First-principles data

Q: What does r2SCAN meta-GGA give for Y_Pd in a-Pd$_{80}$Si$_{20}$ (mean over sites) (remark: a learned potential made the glass)?
A: The atoms-in-molecules (AIM) charge on Y is 1.74 e, the Bader atomic volume of Y is 13.2 Å^3, the Y magmom is 0 Bohr magnetons and the d$_{NN}$ of Y is 2.76 Å.